Simulation summary

Sn5S2Se3 [I4/mmm]
functional: r²SCAN
softest optical mode frequency at q = 0 (negative if unstable): -87.58 cm^-1